Calculated properties

DFT (PBEsol) run on ordered CdSe0.625Te0.375 (P3m1), -2% biaxial strain in the (0001) plane finished: volume = 29.8 Å³/atom